Computed values

BN (boron nitride) (F-43m), S_N–v_B complex, charge +1, spin 1/2, about Cs symmetry, nucleus: B with 4 N at 1.53 to 1.56 Å, 1.53 Å from the atom with the most spin, mean of 2 alike by DD-PBE0 on HSE06 geometries (remark: may be spin-contaminated) -> ¹¹B isotropic HFCC -17.3 MHz, A_dip(¹¹B) (A∥ = A_iso + 2A_dip) 2.19 MHz, CQ(¹¹B) -0.18 MHz, net unpaired spin inside the atomic Voronoi polyhedron -0.007 electrons